First-principles data

IrPdIn2 in P4/mmm
functional: r2SCAN
net moment: 0.00 μB per atom

Pt2SnO6 in P2/m
functional: HSE06
net moment: 0.00 μB per atom

CaSi2 (calcium disilicide) in P6_3/mmc
functional: HSE06+D3
net moment: 0.00 μB per atom

Ta3W2B12 in Immm
functional: r2SCAN
net moment: 0.00 μB per atom